Computed values

Formula	Theory	Remark	Migration barrier of the pair of substitutional Si and a vacancy on Cu sites (along [1-10]) [eV]	Migration barrier of the pair of substitutional Si and a vacancy on Cu sites (along [11-2]) [eV]
diffusion of Si within the plane of the Σ3 (111)/[1$\bar{1}$0] symmetric tilt GB of FCC Cu	RPBE	the same calculation in r2SCAN missed its lab check	0.62	0.62